Calculated properties

DFT-PBEsol predicts that Ca4O3F2 [C2/m] (remark: without LO-TO splitting) has a highest Γ-point phonon frequency of 466 cm^-1.
DFT-PBEsol predicts that RhCo3 [P63/mmc] (remark: without LO-TO splitting) has a highest Γ-point phonon frequency of 277 cm^-1.
EAM (force field) predicts that Ti3Fe2Al [P4/mmm] (remark: doubtful: it relaxed to a cell whose proportions differ from the given one's by over 8%; without LO-TO splitting) has a highest Γ-point phonon frequency of 283 cm^-1.
DFT-PBEsol predicts that KLi2LuSb2 [P-3m1] (remark: without LO-TO splitting) has a highest Γ-point phonon frequency of 411 cm^-1.
DFT-PBEsol gives Ag4SbSe4 [C2/m] (remark: without LO-TO splitting) a highest Γ-point phonon frequency of 191 cm^-1.
DFT-PBEsol predicts that KCaSbI6 [P312] (remark: without LO-TO splitting) has a highest Γ-point phonon frequency of 188 cm^-1.
SevenNet-l3i5 (machine-learned potential) gives Co2Pd3Ni2 [R3m] (remark: without LO-TO splitting) a highest Γ-point phonon frequency of 338 cm^-1.
DFT-PBEsol predicts that ZrCrAlC [P-6m2] (remark: without LO-TO splitting) has a highest Γ-point phonon frequency of 620 cm^-1.
PET-OMat-S (machine-learned potential) predicts that Ag5Cu4 [Fmm2] (remark: without LO-TO splitting) has a highest Γ-point phonon frequency of 186 cm^-1.
PET-OMat-S (machine-learned potential) gives Y5Cu4Al [P4/mmm] (remark: without LO-TO splitting) a highest Γ-point phonon frequency of 235 cm^-1.
MACE-MPA-0 (machine-learned potential) predicts that KNaPH [P3m1] (remark: without LO-TO splitting) has a highest Γ-point phonon frequency of 1983 cm^-1.
MACE-MPA-0 (machine-learned potential) predicts that Hf3Nb2C3N2 [I4/mmm] (remark: without LO-TO splitting) has a highest Γ-point phonon frequency of 572 cm^-1.
PET-MAD-S 1.6 (machine-learned potential) predicts that HfZrAg [P4/mmm] (remark: without LO-TO splitting) has a highest Γ-point phonon frequency of 187 cm^-1.
SevenNet-l3i5 (machine-learned potential) gives MgNi6In5 [C2/m] (remark: without LO-TO splitting) a highest Γ-point phonon frequency of 242 cm^-1.
PET-OMat-S (machine-learned potential) gives MnFe4PtNi2 [Cm] (remark: without LO-TO splitting) a highest Γ-point phonon frequency of 294 cm^-1.
PET-MAD-S 1.6 (machine-learned potential) predicts that BeCdHgTe3 [Cm] (remark: without LO-TO splitting) has a highest Γ-point phonon frequency of 426 cm^-1.
PET-OMat-S (machine-learned potential) gives Ta2VFe3 [P63/mmc] (remark: without LO-TO splitting) a highest Γ-point phonon frequency of 345 cm^-1.
DFT-PBEsol predicts that Nb5VW4 [P4/mmm] (remark: without LO-TO splitting) has a highest Γ-point phonon frequency of 260 cm^-1.
DFT-PBEsol gives Mn3Si4 [I4/mmm] (remark: without LO-TO splitting) a highest Γ-point phonon frequency of 481 cm^-1.
DFT-PBEsol predicts that CuMnBiSe3 [P21/m] (remark: not the ground state; without LO-TO splitting) has a highest Γ-point phonon frequency of 211 cm^-1.
SevenNet-0 (machine-learned potential) predicts that RuZnO4 [P2/c] (remark: without LO-TO splitting) has a highest Γ-point phonon frequency of 672 cm^-1.
MACE-MPA-0 (machine-learned potential) gives SrIrZnSn [R3m] (remark: without LO-TO splitting) a highest Γ-point phonon frequency of 176 cm^-1.
DFT-PBEsol gives Sc2Zr3Zn2 [R3m] (remark: without LO-TO splitting) a highest Γ-point phonon frequency of 229 cm^-1.
DFT-PBEsol predicts that Ba3LaO4 [Pmn21] (remark: without LO-TO splitting) has a highest Γ-point phonon frequency of 426 cm^-1.